Calculated properties

Calculations on a surface Zn atom (bonded to 3 O, and to Cl of the adsorbate; 1.3 Å below the adsorbate-free surface's top heavy atom) beside reacted Si2Cl6 (split into Cl5Si2 (on O) and Cl (on Zn)) on ZnO(0001) (wurtzite, hydroxylated, 5.6 bridging OH/nm²) (coverage 0.92 per nm²) with PBEsol ΔSCF on r2SCAN+rVV10 geometries (remark: its lab check passed, but had no case like this; the slab has an unscreened polarization field; the slab's own field lowers the top's lines by roughly 0.2 eV against the substrate's; other products may be lower) yield a Zn 2p3/2 binding energy shift relative to the substrate peak of 0.29 eV.